1. α-cristobalite SiO2(101) with a single-silanol surface concentration of 4.9 × 10¹⁴ cm⁻², reaction Al-O-H* + GaMe3 → Al-O-GaMe2* + CH4 (next cycle's ligand exchange; following O-H* + AlMe3 → O-AlMe2* + CH4 and then O-AlMe2* + H2O → O-AlMe(OH)* + CH4 and then O-AlMe(OH)* + H2O → O-Al(OH)2* + CH4; the grafted Al is bonded to one O and one OH of the surface), 1.63 nm² cell: r2SCAN+rVV10 (remark: not checked against measurements; the reference surface relaxed to a lower form; the starting fragment isn't quite the equation's) ΔE_ads of the pre-reaction complex (negative when bound) -1.12 eV, overall reaction energy ΔE (isolated reactants → isolated products) -2.02 eV, relative energy of the adsorbed product state before desorption (separated reactants = 0) -2.23 eV, desorption energy E_des of the gaseous product 0.21 eV